Calculated properties

Formula; Symmetry; Method; E_above_hull [meV/atom]; E_coh per atom [eV per atom]; Density [g/cm3]
AgInF₄; P2₁/c; DFT-r2SCAN; 18; 3.72; 5.65